Calculated properties

DFT (r2SCAN) predicts that Lu on Hf's site next to Zr on Hf's site in monoclinic HfO2 (space group P21/c) has a lowest energy found at a separation of 4.54 Å relative to the nearest-neighbor pair (charge state -1) of 0.01 eV.
DFT (r2SCAN) gives the complex formed by substitutional beryllium on the gallium site and substitutional phosphorus on the nitrogen site ($\mathrm{Be_{Ga}}$–$\mathrm{P_{N}}$) in α-GaN (remark: Be_Ga–P_N can rearrange into a lower defect) a lowest energy found at a separation of 3.23 Å relative to the nearest-neighbor pair (charge state -1) of 0.52 eV, a lowest energy found at a separation of 3.73 Å relative to the nearest-neighbor pair (charge state -1) of 0.40 eV, a lowest energy found at a separation of 3.74 Å relative to the nearest-neighbor pair (charge state -1) of 0.37 eV and a lowest energy found at a separation of 4.54 Å relative to the nearest-neighbor pair (charge state -1) of 0.27 eV.